RPBE predicts that the S atom occupying an interfacial Si site in the NiSi₂(111)/3C-SiC(111) coincidence structure (both slabs Si-terminated) (areal solute density 1/1.13 nm⁻², commensurate 9:13 surface cells, θ = 13.9°, ε(SiC) = 2.9%, 2.9%) (remark: the same calculation in r2SCAN missed its lab check; an idealized interface, with no sites tried inside the SiC; the conductor would break within itself first) has a solute-induced change in the work of separation per solute atom in the Rice-Wang model, solute on the NiSi₂ side after fracture (negative = embrittling) of -0.34 eV.
r2SCAN meta-GGA predicts that the Co-doped Σ19(331)[11̄0] symmetric tilt GB of fcc Cu (one solute per 1.11 nm² of boundary area) (remark: only its sign was checked against measurements) has a change in Griffith work of interfacial separation per solute atom (Rice-Wang, negative if embrittling), solute at the energetically preferred site on either fracture surface of -0.01 eV and a solute-induced change in work of separation, with the solute at its most stable site on either fracture surface of 0.00 J/m2.
GGA-PBEsol predicts that Ta substituting for Rh at the Σ3 (112)[1-10] symmetric tilt grain boundary in CsCl-type RhAl (one solute atom per 0.87 nm²) (remark: not checked against measurements) has a change in Griffith work of interfacial separation per solute atom (Rice-Wang, negative if embrittling), solute at the energetically preferred site on either fracture surface of 0.11 eV.
r2SCAN meta-GGA predicts that Cu at the Mo(110)/β-Si₃N₄(0001) coincidence interface (areal solute density 1/1.05 nm⁻², commensurate 15:2 surface cells, θ = 19.5°, ε(Si₃N₄) = 3.6%, 1.5%) (remark: this method missed its lab check; an idealized interface, with no sites tried inside the Si3N4; the fracture surfaces are metastable; may not be fully relaxed; includes a transfer of charge that parted faces wouldn't have) has a solute-induced change in the work of separation per solute atom in the Rice-Wang model, solute on the Si₃N₄ side after fracture (negative = embrittling) of -0.32 eV and a change in work of separation per unit area, solute on the Si₃N₄ fracture surface of -0.05 J/m2.
GGA-PBEsol gives interstitial O at the (112)[1-10] symmetric tilt grain boundary in C11b WSi2 (one solute atom per 0.82 nm²) (remark: not checked against measurements) a change in Griffith work of interfacial separation per solute atom (Rice-Wang, negative if embrittling), solute at the energetically preferred site on either fracture surface of -2.86 eV.
r2SCAN meta-GGA gives hydrogen at the coincidence interface joining the (111) face of copper to the tantalum-terminated (0001) face of trigonal Ta₂N (areal solute density 1/0.72 nm⁻², commensurate 13:9 surface cells, θ = 13.9°, ε(Ta₂N) = -1.2%, -1.2%) (remark: this method missed its lab check; an idealized interface, with no sites tried inside the Ta2N; the conductor would break within itself first) a Rice-Wang change in work of separation per solute atom, solute on the Cu fracture surface (negative if embrittling) of -0.25 eV and a W_sep(segregated) − W_sep(clean), solute on the Cu free surface of -0.06 J/m2.
GGA-PBEsol predicts that interstitial nitrogen at the coincidence boundary between RuAl(110) and the Ti-terminated TiN(111) surface (areal solute density 1/1.64 nm⁻², commensurate 13:21 surface cells, θ = 11.3°, ε(TiN) = 1.7%, -1.2%) (remark: the same calculation in r2SCAN missed its lab check; an idealized interface, with no sites tried inside the TiN; the conductor would break within itself first) has a solute-induced change in the work of separation per solute atom in the Rice-Wang model, solute on the TiN side after fracture (negative = embrittling) of -0.66 eV.
r2SCAN meta-GGA gives F at the coherent interface of Ir(111) with Ru(0001) (one solute atom per 0.77 nm², matched at 1:1 surface cells, rotated by 0°, Ru strained by 0.5% and 0.5%) (remark: this method missed its lab check; an idealized interface, with no sites tried inside the Ru; the conductor would break within itself first) a Rice-Wang change in work of separation per solute atom, solute on the Ir fracture surface (negative if embrittling) of -3.91 eV and a W_sep(segregated) − W_sep(clean), solute on the Ir free surface of -0.82 J/m2.
GGA-PBEsol gives B solute atom at the Σ9 (114) symmetric tilt grain boundary about the [11̄0] axis in body-centred cubic Mo (one solute per 0.84 nm² of boundary area) (remark: only its sign in r2SCAN was checked against measurements) a Rice-Wang change in work of separation per solute atom, solute left in its as-cleaved position (negative if embrittling) of 0.58 eV.
GGA-PBEsol gives tin at the coincidence-lattice interface of molybdenum (110) with the oxygen-terminated (0001) face of α-quartz SiO₂ (areal solute density 1/1.19 nm⁻², commensurate 17:6 surface cells, θ = 4.7°, ε(SiO₂) = -0.9%, -4.3%) (remark: the same calculation in r2SCAN missed its lab check; an idealized interface, with no sites tried inside the SiO2; the partner has distorted; the conductor would break within itself first; the fracture surfaces are metastable; the bare oxygen-rich face may have a lower form) a Rice-Wang change in work of separation per solute atom, solute on the Mo fracture surface (negative if embrittling) of -3.06 eV.
GGA-PBEsol predicts that interstitial H at the Σ3 (112)[1-10] symmetric tilt grain boundary in CsCl-type IrAl (one solute atom per 0.88 nm²) (remark: not checked against measurements) has a Rice-Wang change in work of separation per solute atom, solute left in its as-cleaved position (negative if embrittling) of -1.18 eV.
GGA-PBEsol gives B at the Cu(111)/β-Si₃N₄(0001) coincidence interface (areal solute density 1/0.50 nm⁻², commensurate 9:1 surface cells, θ = 0°, ε(Si₃N₄) = -0.3%, -0.3%) (remark: the same calculation in r2SCAN missed its lab check; an idealized interface, with no sites tried inside the Si3N4; the fracture surfaces are metastable; the conductor would break within itself first) a Rice-Wang change in work of separation per solute atom, solute on the Cu fracture surface (negative if embrittling) of -0.07 eV.
RPBE gives Pb segregated at the Σ7 (321)[1̄11] symmetric tilt grain boundary in fcc Au (one solute per 0.95 nm² of boundary area) (remark: only its sign in r2SCAN was checked against measurements) a Rice-Wang change in work of separation per solute atom, solute left in its as-cleaved position (negative if embrittling) of -0.49 eV.
GGA-PBEsol predicts that Sb substituting for Si at the (011) twin boundary in MnP-type NiSi (one solute atom per 0.66 nm²) (remark: not checked against measurements) has a change in Griffith work of interfacial separation per solute atom (Rice-Wang, negative if embrittling), solute at the energetically preferred site on either fracture surface of -2.05 eV.
r2SCAN meta-GGA predicts that Mn at the Rh(111)/3C-SiC(111) coincidence interface with Si-terminated SiC (areal solute density 1/0.75 nm⁻², commensurate 4:3 surface cells, θ = 30°, ε(SiC) = 0.7%, 0.7%) (remark: this method missed its lab check; an idealized interface, with no sites tried inside the SiC; the conductor would break within itself first; includes a transfer of charge that parted faces wouldn't have) has a solute-induced change in the work of separation per solute atom in the Rice-Wang model, solute on the SiC side after fracture (negative = embrittling) of 0.92 eV and a change in work of separation per unit area, solute on the SiC fracture surface of 0.20 J/m2.
GGA-PBEsol predicts that tantalum at the coincidence interface joining Ru(0001) to β-Si₃N₄(0001) (areal solute density 1/1.58 nm⁻², commensurate 25:3 surface cells, θ = 30°, ε(Si₃N₄) = 2.6%, 2.6%) (remark: the same calculation in r2SCAN missed its lab check; an idealized interface, with no sites tried inside the Si3N4; includes a transfer of charge that parted faces wouldn't have) has a solute-induced change in the work of separation per solute atom in the Rice-Wang model, solute on the Si₃N₄ side after fracture (negative = embrittling) of 1.96 eV.
GGA-PBEsol predicts that interstitial H at the (211) twin boundary in C11b MoSi2 (one solute atom per 0.85 nm²) (remark: not checked against measurements) has a Rice-Wang change in work of separation per solute atom, solute left in its as-cleaved position (negative if embrittling) of -0.80 eV.
r2SCAN meta-GGA predicts that B substituting for Si at the coincidence interface of C54 TiSi2(001) with Ti-terminated TiN(111) (one solute per 1.38 nm² of interface, 7:19 surface-cell match, rotation angle 4.2°, TiN under -3.1% and -3.6% in-plane strain, a shortest, c longest) (remark: this method missed its lab check; an idealized interface, with no sites tried inside the TiN; the host has moments that may be an artifact; the interface was relaxed in a higher electronic state; the conductor would break within itself first) has a solute-induced change in the work of separation per solute atom in the Rice-Wang model, solute on the TiSi₂ side after fracture (negative = embrittling) of -0.77 eV and a change in work of separation per unit area, solute on the TiSi₂ fracture surface of -0.09 J/m2.
r2SCAN meta-GGA gives Cu solute at the Σ5(310)[001] STGB in fcc Rh (one solute per 0.91 nm² of boundary area) (remark: only its sign was checked against measurements) a Rice-Wang change in work of separation per solute atom, solute left in its as-cleaved position (negative if embrittling) of -0.08 eV and a work of separation with solute minus that without, per area (solute not moved to another surface site after cleavage) of -0.01 J/m2.
r2SCAN meta-GGA predicts that Sn at the coincidence interface of Mo(001) with TiN(001) (one solute atom per 0.79 nm², matched at 8:9 surface cells, rotated by 45°, TiN strained by -0.7% and -0.7%) (remark: this method missed its lab check; an idealized interface, with no sites tried inside the TiN) has a Rice-Wang change in work of separation per solute atom, solute on the Mo fracture surface (negative if embrittling) of -1.66 eV and a W_sep(segregated) − W_sep(clean), solute on the Mo free surface of -0.33 J/m2.
rev-vdW-DF2 predicts that Ag at the coherent Cu(111)/bilayer h-BN interface (areal solute density 1/0.66 nm⁻², commensurate 1:1 surface cells, θ = 0°, ε(BN) = 0.7%, 0.7%) (remark: the same calculation in r2SCAN missed its lab check; an idealized interface, with no sites tried inside the BN; includes a transfer of charge that parted faces wouldn't have) has a solute-induced change in the work of separation per solute atom in the Rice-Wang model, solute on the BN side after fracture (negative = embrittling) of 2.54 eV.
RPBE gives hcp-Ru STGB (112̄1)[11̄00] with P solute (one solute per 0.84 nm² of boundary area) (remark: only its sign in r2SCAN was checked against measurements) a change in Griffith work of interfacial separation per solute atom (Rice-Wang, negative if embrittling), solute at the energetically preferred site on either fracture surface of -2.06 eV.
RPBE predicts that Ti at the Ir(111)/β-Si₃N₄(0001) coincidence interface (areal solute density 1/1.60 nm⁻², commensurate 25:3 surface cells, θ = 30°, ε(Si₃N₄) = 3.2%, 3.2%) (remark: the same calculation in r2SCAN missed its lab check; an idealized interface, with no sites tried inside the Si3N4) has a Rice-Wang change in work of separation per solute atom, solute on the Ir fracture surface (negative if embrittling) of 0.30 eV.
RPBE gives W at the Cu(111)/bcc Ta(110) coincidence interface (1 solute per 0.78 nm², 14:10 surface unit cell match, twist angle 10.2°, Ta strain 3.1% and -2.7%) (remark: the same calculation in r2SCAN missed its lab check; an idealized interface, with no sites tried inside the Ta; the conductor would break within itself first) a Rice-Wang change in work of separation per solute atom, solute on the Cu fracture surface (negative if embrittling) of 1.06 eV.
r2SCAN meta-GGA gives Mo_Ni at the Σ5 (310)[001] STGB of CsCl-type NiAl (one solute per 0.78 nm² of boundary area) (remark: not checked against measurements; the host has moments that may be an artifact) a Rice-Wang change in work of separation per solute atom, solute left in its as-cleaved position (negative if embrittling) of 1.24 eV, a work of separation with solute minus that without, per area (solute not moved to another surface site after cleavage) of 0.26 J/m2 and an energy to transfer the solute from a substitutional site in bulk NiAl to the free-surface site where cleavage leaves it of -0.02 eV.
r2SCAN meta-GGA predicts that Cd segregated at the Σ9 (221)[11̄0] symmetric tilt grain boundary in fcc Al (one solute per 0.96 nm² of boundary area) (remark: only its sign was checked against measurements) has a Rice-Wang change in work of separation per solute atom, solute left in its as-cleaved position (negative if embrittling) of -0.38 eV and a work of separation with solute minus that without, per area (solute not moved to another surface site after cleavage) of -0.06 J/m2.
r2SCAN meta-GGA predicts that S substituting for Al at the coincidence interface of Al-terminated θ-CuAl2(001) with O-terminated α-quartz SiO2(0001) (areal solute density 1/1.08 nm⁻², commensurate 3:5 surface cells, θ = 15°, ε(SiO₂) = 3.5%, -0.4%) (remark: this method missed its lab check; an idealized interface, with no sites tried inside the SiO2; the partner has distorted; the fracture surfaces are metastable; the conductor would break within itself first; the bare oxygen-rich face may have a lower form) has a solute-induced change in the work of separation per solute atom in the Rice-Wang model, solute on the CuAl₂ side after fracture (negative = embrittling) of -0.13 eV and a change in work of separation per unit area, solute on the CuAl₂ fracture surface of -0.02 J/m2.
r2SCAN meta-GGA gives Cu substituting for W at the coincidence interface of tetragonal WSi₂(110) with Ti-terminated TiN(111) (areal solute density 1/0.71 nm⁻², commensurate 4:9 surface cells, θ = 0.2°, ε(TiN) = 1.2%, 0.4%) (remark: this method missed its lab check; an idealized interface, with no sites tried inside the TiN; the conductor would break within itself first) a solute-induced change in the work of separation per solute atom in the Rice-Wang model, solute on the TiN side after fracture (negative = embrittling) of 0.73 eV and a change in work of separation per unit area, solute on the TiN fracture surface of 0.16 J/m2.
r2SCAN meta-GGA gives Si substituting for Ni at the coincidence interface of NiAl(110) with Ta-terminated WC-type TaN(0001) (one solute atom per 1.51 nm², matched at 13:20 surface cells, rotated by 16.1°, TaN strained by 1.5% and -0.6%) (remark: this method missed its lab check; an idealized interface, with no sites tried inside the TaN; the host has moments that may be an artifact; the conductor would break within itself first) a solute-induced change in the work of separation per solute atom in the Rice-Wang model, solute on the TaN side after fracture (negative = embrittling) of -0.36 eV and a change in work of separation per unit area, solute on the TaN fracture surface of -0.04 J/m2.
GGA-PBEsol gives Cl substituting for W at the coincidence interface of tetragonal WSi2(110) with Si-terminated 3C-SiC(111) (areal solute density 1/0.71 nm⁻², commensurate 4:9 surface cells, θ = 0.2°, ε(SiC) = -1.7%, -2.5%) (remark: the same calculation in r2SCAN missed its lab check; an idealized interface, with no sites tried inside the SiC) a solute-induced change in the work of separation per solute atom in the Rice-Wang model, solute on the WSi₂ side after fracture (negative = embrittling) of -2.89 eV.
r2SCAN meta-GGA predicts that B at the W(001)/TiN(001) coincidence interface (areal solute density 1/0.80 nm⁻², commensurate 8:9 surface cells, θ = 45°, ε(TiN) = -0.2%, -0.2%) (remark: this method missed its lab check; an idealized interface, with no sites tried inside the TiN) has a Rice-Wang change in work of separation per solute atom, solute on the W fracture surface (negative if embrittling) of 0.00 eV and a W_sep(segregated) − W_sep(clean), solute on the W free surface of 0.00 J/m2.
r2SCAN meta-GGA predicts that θ-CuAl₂ with Si substituted on Al sites at the (112)[11̄0] symmetric tilt grain boundary (one solute per 0.83 nm² of boundary area) (remark: not checked against measurements; the fracture surfaces are metastable) has a change in Griffith work of interfacial separation per solute atom (Rice-Wang, negative if embrittling), solute at the energetically preferred site on either fracture surface of -0.75 eV, a solute-induced change in work of separation, with the solute at its most stable site on either fracture surface of -0.15 J/m2 and an E(solute at its most stable site on either fracture surface) − E(solute substituted in bulk CuAl₂) of -0.82 eV.